Calculated properties

crystal  system  method  remark  +3/+1 trap level above the Al$_{0.25}$Ga$_{0.75}$N valence band edge [eV]  +1/0 trap level above the Al$_{0.25}$Ga$_{0.75}$N valence band edge [eV]  0/-1 trap level above the Al$_{0.25}$Ga$_{0.75}$N valence band edge [eV]
N vacancy near the Si$_{3}$N$_{4}$/Al$_{0.25}$Ga$_{0.75}$N interface, polar faces of Al$_{0.25}$Ga$_{0.75}$N  3.9 Å into the Al$_{0.25}$Ga$_{0.75}$N from interface 1, the metal face, (0001), of Al$_{0.25}$Ga$_{0.75}$N against Si$_{3}$N$_{4}$, site bonded to 4 Ga  DFT (r2SCAN)  one site in one model; the same calculation in HSE06 missed its lab check  0.08  2.35  2.69